Calculated properties

r²SCAN on r²SCAN+rVV10 geometries run on SiO₂ (amorphous, 4.1 surface OH per nm²), intact adsorbed TaCl5, adsorption density 0.69 nm⁻² (remark: one small patch, and a learned potential made the glass; the surface is metastable, as it has a lower form) finished: ΔE_vac relative to the adsorbate-free surface = 0.41 eV